According to PET-OMAD-S (machine-learned potential), ScCuSSe (C2/m) has a heat of formation of -1.25 eV/atom.
At the GGA-PBEsol level, ordered Si0.5Sn0.5 (P63/mmc) shows a heat of formation of 0.31 eV/atom.